## the aqueous cleavage of the Si-Si bond of SiH(OH)2-SiH3 (a cluster model of silicon) by acid hydrolysis with H3O⁺, 3 further explicit waters, etchant at 1 mol/L, an alternative to the lowest path found, associative path
ωB97M-V/C-PCM//B3LYP-D4 results
remark: this method missed its lab check; probably too high, as the hydronium must stay beside the bond
Gibbs free energy barrier at 25 °C (largest rise from the reactants or any preceding minimum): 172.6 kJ/mol